GGA-PBE run on Na₃SI [Pm-3m, No. 221], initial space group: Pm-3m finished: formation energy per atom = -1.2 eV atom⁻¹
GGA-PBEsol run on ZrTa2TiSi4 [Pmmm] finished: volume per atom = 16 Å³/atom